Computed values

formula & case & functional & remark & mean ICOHP of the intact Ag–Ag back bonds before modification, for surface Ag bonded to 3 H of the added atoms [eV] & post-modification mean ICOHP of surviving Ag-Ag back bonds at surface Ag bonded to 3 added H [eV] \\
\hline
initially unpassivated silver (111) surface with hydrogen adsorbed to an areal density of 20.8 atoms/nm² & surface unit cell of 0.86 nm² & r²SCAN+rVV10 & a rebuilt layer, which a real surface needn't reach; from a provisional projection & -0.63 & -0.48 \\